{"formula": "hafnium digermanide", "sg": "P6222, no. 180", "xc": "HSEsol", "density of states N(E) averaged over approximately EF ± 0.2 eV [states/eV per atom]": 0.302}
{"formula": "SrCaRuCuO6", "sg": "R3", "xc": "GGA-PBEsol", "mass per unit volume [g/cm^3]": 5.570, "mean nearest-neighbour (NN) spacing [Å]": 2.017, "lattice constant a [Å]": 5.526, "c [Å]": 13.13, "mean interatomic distance between calcium and its 6 nearest neighbouring atoms [Å]": 2.391, "mean interatomic distance between strontium and its 6 nearest neighbouring atoms [Å]": 2.548}
{"formula": "NiMg4O5 (100) surface", "sg": "C2/m, no. 12", "case": "17.1 Å film", "xc": "HISS", "largest single-site spin moment (m_max) [Bohr magnetons]": 1.757}
{"formula": "ZnSb2", "sg": "P43212, no. 96", "case": "aluminum-for-zinc substitution (AlZn), 1 in 8", "xc": "r²SCAN", "lattice constant a [Å]": 5.976, "c [Å]": 21.13, "average distance from the impurity site to the 4 nearest atoms [Å]": 2.684, "atomic volume change ΔΩ/Ω0 [%]": 0.880}
{"formula": "Zn4Y3Mg", "sg": "R-3m, no. 166", "case": "indium-for-magnesium substitution (InMg), 1 in 4", "xc": "GGA-PBEsol", "density of states N(E) averaged over approximately EF ± 0.4 eV [states/eV per atom]": 0.615}
{"formula": "Ag2PdCa3", "sg": "P4/mmm, no. 123", "case": "gold-for-palladium substitution (AuPd), 1 in 4", "xc": "GGA-PBEsol", "ΔE_sub [eV]": -0.19}
{"formula": "GaAl3Li4Se8", "sg": "I-4m2, no. 119", "xc": "r²SCAN", "cell volume per atom [Å3/atom]": 22.9}
{"formula": "AlB6N4P3", "sg": "R3m, no. 160", "xc": "PET-OMat-S (machine-learned potential)", "isotropic shear modulus μ (Hill approximation) [GPa]": 122.3, "E_Hill [GPa]": 305.5, "elastic modulus C11 [GPa]": 345.2, "elastic modulus C12 [GPa]": 141.1, "elastic modulus C13 [GPa]": 79.91, "elastic modulus C33 [GPa]": 546.1}
{"formula": "Al5Ag2Ni (11-20) surface", "sg": "R3m, no. 160", "case": "4.3 Å film", "xc": "GGA-PBEsol", "remark": "doubtful: the cells may differ in a second way, such as a distortion that only some of them made, so their differences needn't come from the stated change", "density of states N(E) averaged over approximately EF ± 0.2 eV [states/eV per atom]": 0.499}
{"formula": "zinc silicate (100) surface", "sg": "I-42m, no. 121", "case": "11.8 Å film", "xc": "HSE", "valence band maximum below the vacuum level [eV]": 8.89}
{"formula": "ZnCd4Se2Te3 (010) surface", "sg": "Imm2, no. 44", "case": "6.6 Å film", "xc": "r2SCAN+SOC", "remark": "doubtful: it includes the strain energy of another functional's geometry", "E_surf [J/m2]": 0.33}
{"formula": "Hf4S2Se5Te", "sg": "Pm, no. 6", "case": "bromine-for-selenium substitution (BrSe) (site 5 of 5), 1 in 10", "xc": "r2SCAN+D3(BJ)", "lattice constant a [Å]": 6.477, "lattice parameter b [Å]": 3.731, "c [Å]": 12.65, "average distance from the impurity site to the 3 nearest atoms [Å]": 2.785, "atomic volume change ΔΩ/Ω0 [%]": -0.268}